First-principles data

An Al atom (bonded to 5 O at 1.82 to 2.01 Å; 1.7 Å from the defect's centre; 1.9 Å into the amorphous Al2O3 from the interface at the C face (000-1) of 4H-SiC) at an O vacancy (charge +2; 2.1 Å into the amorphous Al2O3 from the interface at the C face (000-1) of 4H-SiC) in a stack of Al2O3/4H-SiC(0001) stack was studied in HSE06 ΔSCF (remark: atoms' shifts narrowly missed their lab check; one small model of the interface; includes a wider rearrangement of the stack; the frozen core made Al's shifts 12% off in test molecules), where its Al 2p BE shift (reference: mean peak position inside the amorphous Al2O3, defect absent) equals 1.01 eV.